compound, case, functional, remark, "trap energy ET − EV for the 0/-2 transition, with respect to the a-InGa3Zn2O8 valence band [eV]"
interstitial oxygen near the interface between amorphous HfO2 and the underlying amorphous InGa3Zn2O8, "0.4 Å into the amorphous InGa3Zn2O8 from interface 2, bonded to 1 Ga + 1 Hf + 1 O at charge 0, bonded to 1 Ga + 2 Hf + 1 Zn at charge -2", HISS, one site in one model; the same calculation in HSE06 missed its lab check, 2.50